Crystal & Space group & Functional & Result \\
\hline
BiCdO$_{2}$Br & P2$_{1}$/m, monoclinic & r²SCAN+rVV10 & conduction-band density of states effective mass 0.55 mₑ; smallest principal value of the conduction-band effective mass tensor 0.39 mₑ; effective electron mass m$_{n}$* in the direction of largest mass 0.90 mₑ; vertical energy gap from the conduction band edge to the next band up 1.16 eV; valence-band DOS effective mass 3.01 mₑ; hole effective mass in the lightest direction 1.36 mₑ \\
Si: silicon with 5 H added, structure 699ff2 & - & r²SCAN & energy relative to the starting structure -0.46 eV \\
LaSmThAl$_{6}$ & R3m, rhombohedral & r²SCAN & mean atomic volume 23.1 Å3/atom \\
cotunnite TaON(001) surface & - & r²SCAN & ionization potential 6.74 eV \\